Simulation summary

crystal  symmetry  theory  remark  alloy formation enthalpy from the I-4m2 parent compounds CaPdRuGe2 and CaPdRuSi2 [meV atom⁻¹]
Ca2Pd2Ru2SiGe3  C2, monoclinic  AM05  doubtful: it includes the strain energy of another functional's geometry  -1.311